{"formula": "BaSrCl4", "sg": "P4/mmm", "xc": "mBJ", "remark": "doubtful", "reciprocal of the direction-averaged inverse hole effective mass [m_e]": 1.462}
{"formula": "MnCaTeSO8", "sg": "P3m1", "xc": "DFT-r2SCAN", "remark": "doubtful", "reciprocal of the direction-averaged inverse hole effective mass [m_e]": 3.145}
{"formula": "K2PdO2", "sg": "Cmc21", "xc": "DFT (LDA)", "reciprocal of the direction-averaged inverse hole effective mass [m_e]": 2.509}
{"formula": "Pb7S2Se2Te3", "sg": "R-3m", "xc": "DFT-PBEsol", "reciprocal of the direction-averaged inverse hole effective mass [m_e]": 0.114}
{"formula": "LaHBrI", "sg": "P-3m1", "xc": "MS-B86bl", "reciprocal of the direction-averaged inverse hole effective mass [m_e]": 1.922}
{"formula": "HgZn6Te7", "sg": "I-4m2", "xc": "DFT-r2SCAN", "reciprocal of the direction-averaged inverse hole effective mass [m_e]": 0.228}
{"formula": "SnGe2Si3N8", "sg": "Pm", "xc": "DFT-r2SCAN", "reciprocal of the direction-averaged inverse hole effective mass [m_e]": 1.385}
{"formula": "ScB2N3", "sg": "P63/m", "case": "on the lattice of AlB2N3", "xc": "rVV10", "reciprocal of the direction-averaged inverse hole effective mass [m_e]": 1.911}
{"formula": "NaCsPo", "sg": "P4/nmm", "xc": "DFT-r2SCAN", "reciprocal of the direction-averaged inverse hole effective mass [m_e]": 0.846, "median optical transition energy [eV]": 4.733}
{"formula": "potassium tantalum oxide", "sg": "Pm-3m", "case": "biaxially strained by -1% in the (110) plane", "xc": "DFT (LDA)", "remark": "doubtful", "reciprocal of the direction-averaged inverse hole effective mass [m_e]": 1.378}
{"formula": "Ga4Al3N7", "sg": "R3m", "xc": "DFT-PBEsol", "reciprocal of the direction-averaged inverse hole effective mass [m_e]": 0.760}
{"formula": "AlAgP2SeS5", "sg": "P1", "xc": "r2SCAN+D3(BJ)", "remark": "doubtful", "reciprocal of the direction-averaged inverse hole effective mass [m_e]": 0.977}
{"formula": "C10F8N2", "sg": "P2_1/c", "xc": "rVV10", "remark": "doubtful", "reciprocal of the direction-averaged inverse hole effective mass [m_e]": 3.211}
{"formula": "C18H12N4", "sg": "P-1", "case": "1.5 GPa", "xc": "HISS", "remark": "doubtful", "reciprocal of the direction-averaged inverse hole effective mass [m_e]": 0.633}
{"formula": "C2N2S", "sg": "Pbca", "case": "+3% (100) biaxial strain, out-of-plane dimension fixed", "xc": "r2SCAN+D3(BJ)-ATM", "reciprocal of the direction-averaged inverse hole effective mass [m_e]": 5.131, "strain-induced change in total energy [meV per atom]": 2.110, "average of the two in-plane principal stresses (tension taken as positive) [GPa]": 0.584}
{"formula": "monoclinic hafnium dioxide", "case": "shear strain of +1.5% between the [010] and [001] directions", "xc": "DFT-PBEsol", "remark": "doubtful", "reciprocal of the direction-averaged inverse hole effective mass [m_e]": 2.625}
{"formula": "KAuC2N2", "sg": "R-3m", "xc": "DFT-PBEsol", "reciprocal of the direction-averaged inverse hole effective mass [m_e]": 2.958, "G_Hill [GPa]": 2.99, "Young's modulus (Voigt–Reuss–Hill average) [GPa]": 8.34, "c11 [GPa]": 11.01, "c12 [GPa]": 6.00}
{"formula": "Al2GaBN4", "sg": "P2/m", "xc": "MS0", "reciprocal of the direction-averaged inverse hole effective mass [m_e]": 0.609}
{"formula": "Sr3In3Ge2TaO14", "sg": "P321", "xc": "DFT-PBEsol", "remark": "doubtful", "reciprocal of the direction-averaged inverse hole effective mass [m_e]": 3.878}
{"formula": "trimagnesium dinitride", "sg": "P-3m1", "xc": "TM", "reciprocal of the direction-averaged inverse hole effective mass [m_e]": 0.399}
{"formula": "MoMg3N4", "sg": "Pmn2_1", "case": "biaxially strained by +0.75% in the (010) plane", "xc": "MS-B86bl", "remark": "doubtful", "reciprocal of the direction-averaged inverse hole effective mass [m_e]": 1.769}
{"formula": "Ca2Si3O8", "sg": "C2/m", "xc": "DFT-r2SCAN", "remark": "doubtful", "reciprocal of the direction-averaged inverse hole effective mass [m_e]": 2.391}
{"formula": "AuCs2H5", "sg": "I4mm", "case": "biaxially strained by -1% in the (001) plane", "xc": "optB88-vdW", "reciprocal of the direction-averaged inverse hole effective mass [m_e]": 1.126, "strain-induced change in total energy [meV per atom]": 0.279, "average of the two in-plane principal stresses (tension taken as positive) [GPa]": -0.212}
{"formula": "CdTl2MgF6", "sg": "P4/mmm", "xc": "GAM", "remark": "doubtful", "reciprocal of the direction-averaged inverse hole effective mass [m_e]": 1.313}
{"formula": "GaAlSe2", "sg": "Cm", "xc": "mBJ", "reciprocal of the direction-averaged inverse hole effective mass [m_e]": 0.592}
{"formula": "CFN", "sg": "Imm2", "xc": "mTASK", "remark": "doubtful", "reciprocal of the direction-averaged inverse hole effective mass [m_e]": 4.686}
{"formula": "Ag2KPCl6", "sg": "R3", "case": "biaxially strained by +2% in the (0001) plane", "xc": "DFT-HSE06", "remark": "doubtful", "reciprocal of the direction-averaged inverse hole effective mass [m_e]": 2.085}
{"formula": "LiAlSe2", "sg": "I-42d", "xc": "DFT-PBEsol", "reciprocal of the direction-averaged inverse hole effective mass [m_e]": 0.536}
{"formula": "CrFrTe2", "sg": "R-3m", "xc": "DFT-HSE06", "remark": "doubtful", "reciprocal of the direction-averaged inverse hole effective mass [m_e]": 0.380}
{"formula": "CsO2Cl", "sg": "Cmcm", "case": "biaxially strained by -1.5% in the (100) plane", "xc": "mTASK", "reciprocal of the direction-averaged inverse hole effective mass [m_e]": 2.910}
{"formula": "C6Cl4S4", "sg": "P2_1/c", "case": "ε_[001] = -1.2%, uniaxial", "xc": "vdW-DF-cx", "reciprocal of the direction-averaged inverse hole effective mass [m_e]": 3.142}
{"formula": "WCdN2", "sg": "P6_3/mmc", "case": "cell parameters taken from ZnWN2", "xc": "DFT-r2SCAN", "reciprocal of the direction-averaged inverse hole effective mass [m_e]": 0.757, "G_Hill [GPa]": 175.5, "Young's modulus (Voigt–Reuss–Hill average) [GPa]": 467.8, "c11 [GPa]": 693.7, "c12 [GPa]": 349.5}